Simulation summary

| Compound | Symmetry | System | Theory | Result |
|---|---|---|---|---|
| magnesium hafnium nitride MgHfN2 | R-3m, No. 166 | - | r2SCAN | energy of formation -1.7 eV per atom |
| Cd3PI2Br | Pm | - | HSE06+D3 | theoretical least direct gap 2.16 eV; density 5.05 g/cm³; energy above competing phases 40 meV/atom |
| ZrNF | R-3m, No. 166 | - | r2SCAN | change of the mean refractive index with pressure 2.20 10⁻³ per GPa; largest stress-optic coefficient 7.7 per TPa; largest acousto-optic figure of merit for longitudinal sound 2.10 10⁻¹⁵ s³/kg; largest Brillouin figure n⁷p²/ρv 181.8 10⁻⁹ m² s/kg |
| ordered Ge0.5Si0.5O2 | I-4, No. 82 | - | HSE06 | theoretical band gap 6.8 eV |
| GeSb2I2 | R-3m, No. 166 | temperature: 300, bands: hse06, carriers: holes, doping: 19 | AMSET (r2SCAN's bands fitted to HSE06's, with spin-orbit coupling) | Seebeck coefficient with 10¹⁹ holes per cm³ at 300 K by AMSET 163 μV/K |
| Sc-Zr-Co compound ScZrCo | Fmmm, No. 69 | - | r2SCAN | net moment 0.0 μB per atom |
| silver aluminum tin telluride AgAlSnTe4 | I-4, No. 82 | - | HSE06 | theoretical band gap 1.1 eV |
| Lu(OH)2Cl | P2_1/m, No. 11 | - | r2SCAN+rVV10 | density 6.02 g/cm³; energy above competing phases -44 meV/atom; cohesive energy 5.03 eV/atom |
| lead lutetium copper selenide PbLuCuSe3 | Cmcm, No. 63 | - | HSE06 | theoretical band gap 1.9 eV |
| strontium thulium uranium oxide SrTm2UO7 | Cmcm, No. 63 | - | r2SCAN | shear modulus 70 GPa |
| LuCo(BO3)2 | R-3, No. 148 | - | r2SCAN | net moment 0.0 μB per atom |
| molybdenum nickel phosphide MoNiP8 | P-31c, No. 163 | - | PBEsol | density 4.65 g/cm³; states at Fermi level 0.20 per eV per atom |